{"formula": "Si(100)-(2×1) with 0.5 ML OH and 0.5 ML H (one of each on every dimer, OH all on one side of the row)", "case": "band of the bend of SiH bonded to three Si (2 modes per cell) at the reacting site after the step O-H* + HfCl4 → O-HfCl3* + HCl, cell covering 1.2 square nanometres", "xc": "r²SCAN+rVV10", "remark": "the product may have lower forms", "lowest harmonic normal-mode frequency within the band [cm-1]": 594, "harmonic wave number of the uppermost mode in the band [cm-1]": 617}